- Nb6RhSb (space group Pm-3): r²SCAN niobium electric field gradient (V$_{zz}$) -8.01 ×10²¹ V/m², asymmetry parameter of the electric field gradient at Nb 0.45, Nb NQCC (absolute value) 62.0 MHz, highest Nb NQR frequency 10.2 MHz, rhodium electric field gradient (V$_{zz}$) 0.00 ×10²¹ V/m², antimony electric field gradient (V$_{zz}$) 0.00 ×10²¹ V/m²